Calculations on Sc₂AsS (R-3m, rhombohedral) with DFT-PBEsol yield a B0 of 99 GPa.
With PET-MAD-S 1.6 (machine-learned potential), we obtain for Ba₂La₂Cu₂Se₃S₃ (P-1, triclinic) (2/2 superlattice) a B0 of 46 GPa.
Calculations on Sr₂Fe₂BiAsN (Cm, monoclinic) (1/1 superlattice) with DFT-r2SCAN (remark: not the ground state; doubtful) yield a B0 of 61 GPa.
Calculations on SrPtSi₂Ge (I4mm, tetragonal) with PET-OMAD-S (machine-learned potential) yield a B0 of 93 GPa.